First-principles data

According to PBEsol+DMFT, a Sn-for-Al substitution in Ni5Al (P-62m) (1/6 substitution) has a long-time d-shell moment in the paramagnet (maximum over sites) of 0.196 μB and a maximum short-time (τ = 0) d-shell moment of 1.021 μB. According to HSE06, neutral N at an interstitial site in Zr6FeGa2 (P-62m) (pure-element reservoirs, 27-atom supercell) (remark: doubtful: it includes the strain energy of another functional's geometry) has a formation energy E_f of -2.88 eV. According to r2SCAN+SOC, MgYRh (P-62m) has a density of electronic states g(E) within roughly 0.2 eV on either side of the Fermi level of 0.524 states/eV per atom. According to PBEsol, a (10-10) film of ZrTiMn4 (about 12 Å thick, with Co for the outermost Mn) (remark: doubtful) has a mean NN distance of 2.447 Å, a vertical distance between the top and bottom atoms of 11.23 Å and a shortest interatomic distance between a substituted site and the remainder of the film of 2.335 Å.